With HSE06 ΔSCF on r2SCAN+rVV10 geometries, we obtain for a surface Zn atom (bonded to 3 O, and to N of the adsorbate; 1.1 Å below the adsorbate-free surface's top heavy atom) beside the adsorbed product of the step O-H* + In(NMe2)3 → O-In(NMe2)2* + HNMe2 on hydroxylated wz-ZnO(0001) (5.6 μ-OH nm⁻²) (θ = 0.92 nm⁻²) (remark: its lab check passed, but had no case like this; the slab has an unscreened polarization field; the slab's own field lowers the top's lines by roughly 0.2 eV against the substrate's; its calibration, in a metal, may not carry over; the product may have lower forms; less sure, as electrons probably drifted into a level that the hole pulls down) a Zn 2p3/2 core-level binding energy (CLBE, from the surface's pre-adsorption vacuum level, aligned to one measured peak) of 1024.34 eV.
Calculations on gaseous ScCl3(thf)⁺ (doublet, cation of: trichloro(tetrahydrofuran)scandium) with ωB97X-D3(BJ) yield a largest ∠Cl–Sc–O of 111 degrees.
Calculations on HBr adsorbed on GaN(0001), with H on three in four of the top Ga atoms (coverage 0.95 per nm², intact) with ωB97M-V//r2SCAN+rVV10 (remark: not checked against measurements; the slab has an unscreened polarization field; at best metastable, as a reacted form is lower in r2SCAN+rVV10) yield a binding energy to the surface (negative if bound) of -0.12 eV.
Calculations on the reaction Ni(Me-amd)2* → Ni(Me-amd)* + Me-amd* on Ni/Si-terminated NiSi(111) precovered with 1.3 Me-amd per nm² (1.54 nm² cell, Me-amd: N,N'-dimethylacetamidinate) with rev-vdW-DF2 (remark: the surface itself rearranges) yield a d(Ni–N) at the transition state for the bond being cleaved of 3.14 angstrom, a magnitude of the TS imaginary frequency with the slab atoms held fixed of 52 1/cm, a net Bader charge on the adsorbate in the activated complex of -1.57 e and a ΔZPE‡ (forward) of -0.03 eV.